Computed values

We ran DFT-PBEsol on the band of the N-H stretch of hydrogen-bonded NH2 bonded to two Si (the higher in wavenumber of 2 such; one mode per cell) at the reacting site after the step N-H* + MoF6 → N-MoF5* + HF on β-Si3N4(0001) with 6.0 NH2 and 6.0 NH per nm² (1.5 nm² cell) (remark: not checked against measurements; the product may have lower forms; rough, from few k-points) and found that its infrared intensity per cell, sum of the two in-plane polarizations is 930 km/mol.